Calculated properties

compound; case; method; remark; result
H3PO4-aided aqueous reaction of water with the SiGe model cluster GeH2(SiH3)-SiH3 that breaks the Ge–Si bond; extra explicit H2O: 3, etchant: 1 mol/L, pathway: direct, no adduct; ωB97M-V/SMD//B3LYP-D4; "this method missed its lab check; ωB97M-V's barriers for Ge and SiGe are far above those from measured etch rates"; "largest free energy barrier at 25 °C measured from the reactants or any preceding minimum 207.1 kJ/mol; decadic logarithm of the Eyring–Polanyi rate per bond in s⁻¹ at 25 °C with etchant at 1 mol dm⁻³ -23.5; log_10 of the second-order transition-state theory rate constant per bond in M⁻¹ s⁻¹ (25 °C, dilute limit) -23.5"
bare, unpassivated amorphous InGaZnO4; Al atom (bonded to 3 Cl, and to 2 O of the surface) of intact adsorbed AlCl3, adsorbed at a surface density of 0.86 × 10¹⁴ per cm²; r2SCAN+rVV10; one small patch, and a learned potential made the glass; "minimum bond distance r_min(Al–Cl) 2.16 Å; maximum bond distance r_max(Al–Cl) 2.43 Å; d_min(Al_ads–O_surf) 1.82 Å; length of the longest bond from aluminum to surface oxygen 1.85 Å; height above the topmost non-hydrogen atom of the adsorbate-free surface 0.0 Å"
a-SiO2 (4.1 OH/nm²); "O atom (in a molecule with no bond to the surface; bonded to C; accepting an H bond from O) of intact adsorbed CF3COOH, adsorbed at a surface density of 0.69 × 10¹⁴ per cm²"; PBEsol ΔSCF on r2SCAN+rVV10 geometries; "not checked against measurements; one small patch, and a learned potential made the glass; the surface is metastable, as it has a lower form"; O 1s binding energy shift relative to O bonded to C in gas-phase CF3COOH -0.75 eV
N on O's site in amorphous In-Zn oxide (In:Zn = 1:3); at an O site originally bonded to Zn at 1.93 Å, Zn at 2.02 Å, Zn at 2.03 Å, In at 2.11 Å, Fermi level at the conduction band minimum, against ½N2 and ½O2; r2SCAN meta-GGA; "a learned potential made the glass; not checked against measurements, and a related check on crystals missed; one site in one model"; "formation energy of the defect in the +1 charge state 4.83 eV; formation energy of the defect in the -1 charge state 3.87 eV"
Ni(iPr-amd)2 adsorbed on Al/Ni-terminated NiAl(110) precovered with 7.3 CH3 per nm²; 1.64 nm² cell, iPr-amd: N,N'-diisopropylacetamidinate; rev-vdW-DF2; -; "Bader charge on the adsorbate (net) 0.06 e; ΔWF on adsorption -0.64 eV; maximum harmonic vibrational wavenumber of the adsorbate 3074 cm-1"
reaction Ir(C2H4)2Cp(g) + 25/2 O3(g) → Ir(s) + 2 C2H4(g) + 5 CO2(g) + 25/2 O2(g) + 5/2 H2O(g); -; CCSD(T) with measured sublimation enthalpies; -; Δ_rH(298 K) -46.49 eV
phenylamine adsorbed on an unpassivated nickel (111) surface; molecularly adsorbed at 1.20 per nm²; r2SCAN+rVV10; -; "shortest bond length between an C atom of the adsorbate and an Ni atom of the surface 2.01 Å; shortest bond length between an N atom of the adsorbate and an Ni atom of the surface 2.05 Å; largest-magnitude change in C-C bond length on adsorption (signed) 0.065 Å; largest C-N bond length change upon adsorption 0.038 Å"
Ni/Si-terminated NiSi(111) with one Ni atom 0.3 Å below the surface replaced by In; b < a < c setting, In relaxes off-site; r2SCAN+rVV10 on rescaled rev-vdW-DF2 geometries; "the same calculation in rev-vdW-DF2 missed its lab check on pure metals; metastable, as the impurity lies lower away from the site"; In-for-Ni substitutional energy with μ(In) = E(InH3, gas) − (3/2)E(H2, gas) and μ(Ni) = E(FM bulk Ni) per atom -1.15 eV